| Compound | System | Method | Remark | Electronic energy difference E(quartet) − E(sextet) [eV] |
|---|---|---|---|---|
| gaseous WBr2⁻ | sextet, anion of: tungsten dibromide | ωB97M-V//ωB97X-D3(BJ) | a ground state's spin is unsure | 0.10 |
| gaseous CrS⁻ | sextet, anion of: chromium monosulfide | r²SCAN-D4//ωB97X-D3(BJ) | the quartet is spin-contaminated, so the true gap may differ much | 0.72 |
| gaseous MoCl(NH2)⁻ | sextet, anion of: amidochloromolybdenum | r²SCAN-D4//ωB97X-D3(BJ) | a ground state's spin is unsure | 0.48 |